Simulation summary

DFT-PBEsol gives the Inᵢ⁰ defect in Co1 In1 Se3 Ti1 (P2₁/m) (36-atom cell, from the pure elements) a ΔEf of 0.52 eV.
optB86b-vdW gives Al2 As3 Ga1(100) (Pmn2₁) (8.0 Å film) (remark: doubtful: it includes the strain energy of another functional's geometry) a surface energy γ of 0.86 J m-2.
DFT-HSE06 gives Cd4 S1 Se1 Te3 Zn1 (Cm) an alloy formation enthalpy from the Cm parent compounds ZnCd₄Se₂Te₃ and ZnCd₄S₂Te₃ of 4.523 meV atom⁻¹.
DFT-r2SCAN gives the H_O defect (site 2 of 2) in a sheet of Cl2 Mo1 O2 (1 in 8) a computed E_gap (HOMO-LUMO) of 0.432 eV.
DFT (LDA) gives As1 Rh4 Sb3 Zr4 (P-43m) an effective mass of electrons of 0.85 m_e.
BLYP gives the Mn_Nb defect (site 1 of 2) in Nb3 Ni5 Sb5 (C2) (1 in 6) (remark: doubtful: the moment doesn't fit the electron count, so bands are partly filled on this k-mesh) a computed E_gap (HOMO-LUMO) of 0.000 eV.
DFT-r2SCAN predicts that Cr1 Ir1(11-20) (P-6m2) (4.0 Å film) (remark: doubtful: the cells may be in different spin or electronic states, so their differences needn't come from the stated change) has a work function of 4.09 eV.
r2SCAN+D4 predicts that Al1 Cu1 Zn2(100) (I4/mmm) (3.8 Å film) has a work function of 4.23 eV.